Calculated properties

Task: estimate the ωB97M-V//r²SCAN+rVV10 result for SiCl2 on α-quartz SiO2(0001) with 9.7 geminal silanols per nm² (coverage 0.70 per nm², intact) (remark: the same calculation in r2SCAN+rVV10 missed its lab check).
Answer: ΔE_ads (negative means binding) -0.79 eV